Simulation summary

| Compound | Case | Method | Remark | Transition level above valence band of amorphous InGaZnO4 (+4/0) [eV] |
|---|---|---|---|---|
| an O vacancy with 2 N in place of 2 O beside it near the interface of amorphous SiO2 on amorphous InGaZnO4 (model 2) | 3.2 Å into the amorphous InGaZnO4 from interface 1 | r2SCAN | one site in one model; the glass itself may hold the carrier; a nearby site is lower; a lower state of another sort isn't counted; the defect moves or rebonds away from this site; includes a wider rearrangement of the stack; an unsure charge correction; the same calculation in HSE06 missed its lab check | 1.41 |